DFT results

Ba3NiO4 (R-3c, #167), Re replacing Ni (Re_Ni), substitution level 1/4 / r2SCAN+rVV10 / net spin magnetic moment per cell 7 μ_B / largest on-site spin moment 1.303 μ_B